{"formula": "Nb2Pt3S6Se4", "sg": "P3m1", "case": "substitutional Cr impurity at the Nb site (Cr_Nb) (next to 6 S), 1 in 6", "xc": "HSE06 hybrid DFT", "remark": "doubtful", "total spin magnetic moment of the cell [μ_B]": 3.46}
{"formula": "orthorhombic copper germanate", "case": "substitutional Bi impurity at the Ge site (Bi_Ge), 25% Bi", "xc": "AM05", "remark": "not the ground state; doubtful: the moment doesn't fit the electron count, so bands are partly filled on this k-mesh", "total spin magnetic moment of the cell [μ_B]": 1.239, "maximum local spin moment [μ_B]": 0.195}
{"formula": "trirutile-type MgBi2O6", "case": "substitutional Cr impurity at the Bi site (Cr_Bi), 1 in 8", "xc": "r2SCAN meta-GGA", "total spin magnetic moment of the cell [μ_B]": 1}
{"formula": "Ge2AlTaO6", "case": "Cu substituting for Ge in a sheet, 1 in 6", "xc": "DFT (PBEsol)", "total spin magnetic moment of the cell [μ_B]": 0.950, "maximum local spin moment [μ_B]": 0.412}
{"formula": "PdNiCu", "sg": "I4mm", "case": "neutral Cu-on-Ni antisite, 27-atom cell", "xc": "HSE06 hybrid DFT", "remark": "doubtful", "total spin magnetic moment of the cell [μ_B]": 8.022}
{"formula": "ordered Ga0.5Al0.5P0.875As0.125", "sg": "P1", "case": "neutral H interstitial (H_i), 32-atom cell", "xc": "PBEsol+D3", "remark": "doubtful", "total spin magnetic moment of the cell [μ_B]": 0.000, "maximum local spin moment [μ_B]": 0.000}
{"formula": "double perovskite Sm2MnNiO6", "case": "neutral Ni-on-Mn antisite defect (Ni_Mn), 40-atom cell", "xc": "DFT (PBEsol)", "remark": "doubtful", "total spin magnetic moment of the cell [μ_B]": 56.78, "maximum local spin moment [μ_B]": 5.008}
{"formula": "ordered In0.25Ga0.25Al0.5N", "sg": "I-42m", "case": "neutral vacant Ga site (Va_Ga), 32-atom cell", "xc": "TASK", "total spin magnetic moment of the cell [μ_B]": 3, "maximum local spin moment [μ_B]": 0.523}
{"formula": "indium sulfide", "sg": "R-3c", "case": "substitutional Pd impurity at the In site (Pd_In), 1 in 12", "xc": "r2SCAN meta-GGA", "total spin magnetic moment of the cell [μ_B]": 0.995, "maximum local spin moment [μ_B]": 0.437}
{"formula": "copper(I) dicyanamide", "sg": "Cmcm", "case": "substitutional Pt impurity at the Cu site (Pt_Cu), 1 in 6", "xc": "HSE06+D3(BJ)", "remark": "doubtful", "total spin magnetic moment of the cell [μ_B]": 0.500, "maximum local spin moment [μ_B]": 0.235}
{"formula": "orthorhombic Ba2SiO4", "sg": "Pnma", "case": "Na substituting for Ba (20-fold site), 1 in 8", "xc": "DFT-LDA", "total spin magnetic moment of the cell [μ_B]": 0.995, "maximum local spin moment [μ_B]": 0.256}
{"formula": "ordered Cd0.5Zn0.5O", "sg": "Cm", "case": "substitutional Cu impurity at the Cd site (Cu_Cd) (site 2 of 2), 12.5% Cu", "xc": "DFT-LDA", "remark": "doubtful", "total spin magnetic moment of the cell [μ_B]": 0.002, "maximum local spin moment [μ_B]": 0.001}
{"formula": "tetragonal tungsten trioxide", "sg": "P4/ncc", "case": "substitutional Ir impurity at the W site (Ir_W), 1 in 8", "xc": "r2SCAN+rVV10", "remark": "doubtful: the moment doesn't fit the electron count, so bands are partly filled on this k-mesh", "total spin magnetic moment of the cell [μ_B]": 2.778, "maximum local spin moment [μ_B]": 0.945}
{"formula": "ZnIn2GeO6", "sg": "R3", "case": "substitutional Cd impurity at the In site (Cd_In) (site 1 of 2), 1 in 8", "xc": "r2SCAN+D3(BJ)-ATM", "total spin magnetic moment of the cell [μ_B]": 1, "maximum local spin moment [μ_B]": 0.117}
{"formula": "Ti2HgCl4", "sg": "P-1", "case": "substitutional S impurity at the Cl site (S_Cl) (site 2 of 2), 1 in 16", "xc": "N12", "remark": "doubtful: a missing or small moment may come from starting with too little spin, or none", "total spin magnetic moment of the cell [μ_B]": 0.017, "maximum local spin moment [μ_B]": 0.013}
{"formula": "CrTi2ZrN4", "sg": "I4/mmm", "case": "neutral Zr vacancy, 32-atom cell", "xc": "r2SCAN meta-GGA", "remark": "doubtful", "total spin magnetic moment of the cell [μ_B]": 10.26}
{"formula": "hafnon (hafnium silicate)", "case": "substitutional W impurity at the Si site (W_Si), 1 in 8", "xc": "r2SCAN meta-GGA", "total spin magnetic moment of the cell [μ_B]": 2}
{"formula": "double perovskite Ba2CdWO6", "case": "substitutional Li impurity at the Cd site (Li_Cd), 1 in 4", "xc": "DFT-LDA", "remark": "doubtful: the moment doesn't fit the electron count, so bands are partly filled on this k-mesh", "total spin magnetic moment of the cell [μ_B]": 0.820, "maximum local spin moment [μ_B]": 0.031}
{"formula": "Cs2NaTbCl6", "sg": "Fm-3m", "case": "substitutional Se impurity at the Cl site (Se_Cl), 1 in 18", "xc": "PBEsol+SOC", "remark": "doubtful", "total spin magnetic moment of the cell [μ_B]": 18.79, "maximum local spin moment [μ_B]": 5.860, "largest absolute orbital contribution to an atom's magnetic moment [μ_B]": 1.272}
{"formula": "YMnGeO5", "sg": "P-1", "case": "substitutional In impurity at the Ge site (In_Ge), 1 in 4", "xc": "DFT (PBEsol)", "total spin magnetic moment of the cell [μ_B]": 1, "maximum local spin moment [μ_B]": 3.154}
{"formula": "silver carbonate", "sg": "P21/m", "case": "substitutional Ru impurity at the Ag site (Ru_Ag), 1 in 12", "xc": "SCAN+rVV10", "total spin magnetic moment of the cell [μ_B]": 3}
{"formula": "ordered Mg0.125Zn0.875O", "sg": "R3m", "case": "substitutional Cu impurity at the Zn site (Cu_Zn) (site 1 of 7), 1 in 21", "xc": "r2SCAN+D3(BJ)-ATM", "total spin magnetic moment of the cell [μ_B]": 1, "maximum local spin moment [μ_B]": 0.658}
{"formula": "BaCaRu2O8", "sg": "P-1", "case": "N substituting for O (4-fold site), 1 in 24", "xc": "mTASK", "total spin magnetic moment of the cell [μ_B]": 11, "maximum local spin moment [μ_B]": 1.184}
{"formula": "M'-type yttrium tantalate", "case": "substitutional Fe impurity at the Ta site (Fe_Ta), 1 in 4", "xc": "DFT (PBEsol)", "total spin magnetic moment of the cell [μ_B]": 3, "maximum local spin moment [μ_B]": 2.083}
{"formula": "Li2CrF6", "sg": "P42/mnm", "case": "neutral F vacancy (site 1 of 2), 36-atom cell", "xc": "DFT (PBEsol)", "total spin magnetic moment of the cell [μ_B]": 9, "maximum local spin moment [μ_B]": 2.036}
{"formula": "BaFe2P2O8", "sg": "R-3", "case": "substitutional Sn impurity at the P site (Sn_P), 25% Sn", "xc": "r2SCAN+rVV10", "total spin magnetic moment of the cell [μ_B]": 17, "maximum local spin moment [μ_B]": 3.776}
{"formula": "Mn2InTaO6", "sg": "R3", "case": "Pb substituting for In, 1 in 4", "xc": "r2SCAN meta-GGA", "total spin magnetic moment of the cell [μ_B]": 1, "maximum local spin moment [μ_B]": 4.338}
{"formula": "SrN6", "sg": "Fddd", "case": "S substituting for N (3-fold site), 1 in 36", "xc": "r2SCAN meta-GGA", "total spin magnetic moment of the cell [μ_B]": 1, "maximum local spin moment [μ_B]": 0.189}
{"formula": "half-Heusler TiPtGe", "sg": "F-43m", "case": "substitutional Cr impurity at the Ti site (Cr_Ti), 25% Cr", "xc": "r2SCAN meta-GGA", "total spin magnetic moment of the cell [μ_B]": 2, "maximum local spin moment [μ_B]": 3.169}
{"formula": "BiSF", "sg": "Pnma", "case": "Sn substituting for Bi, 1 in 8", "xc": "rVV10", "remark": "doubtful", "total spin magnetic moment of the cell [μ_B]": 0.353, "maximum local spin moment [μ_B]": 0.058}
{"formula": "alpha-nickel molybdate", "sg": "C2/m", "case": "substitutional Ti impurity at the Mo site (Ti_Mo) (site 1 of 2), 1 in 4", "xc": "optB88-vdW", "total spin magnetic moment of the cell [μ_B]": 6, "maximum local spin moment [μ_B]": 1.511}
{"formula": "CrAlF6", "sg": "R-3", "case": "neutral vacant Al site (Va_Al), 32-atom cell", "xc": "r2SCAN meta-GGA", "total spin magnetic moment of the cell [μ_B]": 9, "maximum local spin moment [μ_B]": 2.547}